| Formula | Space group | Case | Functional | Remark | Result | expt. |
|---|---|---|---|---|---|---|
| Cu$_{2}$HfS$_{2}$Se (001) surface | C2/m | film 6.6 angstroms in thickness | r²SCAN+rVV10 | - | calculated min. direct gap 0.854 eV | - |
| Ti$_{3}$Ru$_{8}$Al$_{5}$ | I4mm | zinc on the aluminum site (site 1 of 5), on 1 of 10 sublattice sites | HSE06 | - | ΔE$_{sub}$ 2.2 eV | - |
| Ir$_{2}$Co$_{3}$Ag | P3m1 | - | SevenNet-0 (machine-learned potential) | - | formation energy from the elements 0.2 eV atom⁻¹ | - |
| ordered Al$_{0.875}$In$_{0.125}$P | P$\bar{3}$m1 | - | r2SCAN | - | average volume per atom 17 Å3/atom | - |
| Pt$_{3}$TeSe$_{4}$S | Cm | - | TM | doubtful: it includes the strain energy of another functional's geometry | alloy formation enthalpy from the Cm parent compounds Pt$_{3}$TeS$_{5}$ and Pt$_{3}$TeSe$_{5}$ 2.646 meV/atom | - |
| Cd$_{3}$Sn$_{3}$WO$_{12}$ | R3 | neutral missing tin atom, calculated in a cell of 38 atoms | AM05 | doubtful: the moment doesn't fit the electron count, so bands are partly filled on this k-mesh | total spin magnetic moment of the cell 2.839 Bohr magnetons; largest local magnetic moment (spin contribution) 0.515 Bohr magnetons | - |
| AgZn$_{2}$AlSe$_{4}$ | I$\bar{4}$2m | - | HSE06 | - | formation energy from the elements -0.8 eV atom⁻¹ | - |
| CoAg$_{2}$Cu$_{3}$ (10$\bar{1}$0) surface | P$\bar{3}$m1 | film 9.2 angstroms in thickness | PBEsol+SOC | - | total magnetic moment per atom 0.3 Bohr magnetons per atom | - |
| BaPt$_{2}$Al$_{2}$ (100) surface | P4/nmm | film 11.1 angstroms in thickness | HSE03+SOC | - | work function φ 3.3 eV | - |
| Ta2NbMoC3 | R3m | Zr substituting for Ta (3-fold site), 1 in 8 | r2SCAN | - | ΔE$_{sub}$ -0.3 eV | - |
| YCo$_{3}$Cu$_{2}$ | P6/mmm | neutral boron in an interstitial position, 36-atom supercell, elemental reference states | BEEF-vdW | doubtful: it includes the strain energy of another functional's geometry | ΔE$_{f}$ 0.7 eV | - |
| Mg$_{9}$In$_{2}$Sn | P4/mmm | neutral missing magnesium atom (site 2 of 4), 24-atom supercell, elemental reference states | HSE06 | doubtful: it includes the strain energy of another functional's geometry | ΔE$_{f}$ 0.8 eV | - |
| Ti$_{2}$CF$_{2}$ | - | neutral missing carbon atom in a sheet, 45-atom supercell, elemental reference states | r2SCAN | - | ΔE$_{f}$ 3.4 eV | - |
| Ga$_{6}$N$_{5}$As | Cm | neutral oxygen in an interstitial position, calculated in a cell of 24 atoms | PBEsol+D3(BJ) | - | density of states within about 0.4 eV of the Fermi energy 0.034 states/eV per atom | - |
| SnS | P212121 | - | HSE06 | - | formation energy from the elements -0.4 eV atom⁻¹ | SnS (Pnma): formation enthalpy = -100 kJ/mol (298 K) |
| LaH$_{2}$I | R$\bar{3}$m | - | HSEsol | - | calculated band gap E$_{g}$ 2.9 eV | - |
| CaMgScIn | F$\bar{4}$3m | cadmium on the magnesium site, on 1 of 8 sublattice sites | r2SCAN | - | a 7.389 Å; ⟨d$_{NN}$⟩ (dopant site, 8-fold coordination) 3.140 Å; change in cell volume per atom -0.317 % | - |
| MnPt$_{5}$ | C2/m | neutral manganese-on-platinum antisite defect (site 3 of 3), calculated in a cell of 36 atoms | PBEsol | - | density of states within about 0.4 eV of the Fermi energy 1.021 states/eV per atom; spin polarization near E$_{F}$ 4.08 %; total spin magnetic moment of the cell 3.833 Bohr magnetons; largest local magnetic moment (spin contribution) 3.701 Bohr magnetons | - |
| ordered W$_{0.5}$Mo$_{0.5}$Al$_{5}$ | P312 | - | BEEF-vdW | - | density of states within about 0.4 eV of the Fermi energy 0.190 states/eV per atom | - |
| BaScAuS3 | Cmcm | (110) surface, 7.6 Å film | r2SCAN | - | calculated min. direct gap 2.090 eV | - |
| ordered NbS$_{0.5}$Se$_{1.5}$ | P$\bar{6}$m2 | neutral sulfur-on-selenium antisite defect (site 3 of 3), calculated in a cell of 36 atoms | r2SCAN | - | density of states within about 0.4 eV of the Fermi energy 0.708 states/eV per atom | - |
| Ta$_{2}$W$_{3}$Mo$_{2}$ (0001) surface | R$\bar{3}$m | film 12.9 angstroms in thickness | r²SCAN+SOC | - | work function φ 4.1 eV | - |
| Heusler NbCo$_{2}$Al | - | tungsten on the niobium site, on 1 of 8 sublattice sites | r2SCAN | - | ΔE$_{sub}$ 0.8 eV | - |
| PdCu$_{3}$Ag$_{5}$ | Imm2 | - | r²SCAN+rVV10 | - | density of states within about 0.4 eV of the Fermi energy 0.259 states/eV per atom | - |
| La$_{3}$CuSnS$_{7}$ | P6$_{3}$ | silver on the copper site, on 1 of 4 sublattice sites | vdW-DF2 | doubtful: it includes the strain energy of another functional's geometry | ΔE$_{sub}$ 0.5 eV | - |
| NbCoNiAl | F$\bar{4}$3m | - | TM | - | calculated band gap E$_{g}$ 0.0 eV | - |
| Ga3Al2As3Sb2 | Cm | Te substituting for As (next to 1 Al and 3 Ga), 1 in 9 | PBEsol | doubtful | ΔE$_{sub}$ 0.8 eV | - |
| Zr$_{3}$GeN$_{2}$ | P6$_{3}$/mmc | - | HSE06 | - | density of states within about 0.4 eV of the Fermi energy 0.280 states/eV per atom | - |
| Ti$_{2}$CuAl (001) surface | P2$_{1}$/m | film 22.5 angstroms in thickness | PBEsol | - | work function φ 4.3 eV | - |
| LaYRhCu | - | thin film exposing the (110) face, roughly 10 angstroms thick | r2SCAN | - | work function φ 2.8 eV | - |
| Sc$_{3}$Cu$_{2}$Al (101) surface | P4/mmm | film 12.3 angstroms in thickness | HSE06 | - | calculated band gap E$_{g}$ 0.0 eV | - |
| PdV$_{2}$Te$_{6}$ | - | iridium on the vanadium site in a sheet, on 1 of 6 sublattice sites | LDA | doubtful | work function φ 5.0 eV | - |